According to SCAN, Mg2STe in P3m1 has a calculated band gap E<sub>g</sub> of 2.08 eV.
At the DFT (PBE) level, NiCoSi<sub>2</sub> in P2<sub>1</sub> (+2% uniaxial strain along [001], other dimensions held) shows a density of states within about 0.2 eV of the Fermi energy of 0.422 states/eV per atom, a strain energy of 3.798 meV/atom and a σ<sub>uniaxial</sub> (tensile > 0) of 5.535 GPa.